Task: estimate the r2SCAN-L result for a neutral vacancy on the Sc sublattice (V_Sc) (site 1 of 4) in AlInN6Sc4 in Pm, monoclinic (24-atom simulation cell, with respect to the elemental phases) (remark: doubtful: it includes the strain energy of another functional's geometry).
Answer: E_form 8.95 eV

Q: What does N12 give for Ir2Mg2Sr in I4/mmm, tetragonal?
A: The V/N is 20.7 Å3/atom.

Task: estimate the r2SCAN+SOC result for Se on the Te site (Se_Te) in CrSc6Te2 in P-62m, hexagonal (substitution level 1/6).
Answer: mean density of states in a window of roughly ±0.4 eV centred on EF 0.730 states/eV per atom

Task: estimate the HSE06 result for NZr4 (110) in Cmce, orthorhombic (t_film = 11.1 Å).
Answer: calculated Eg 0.00 eV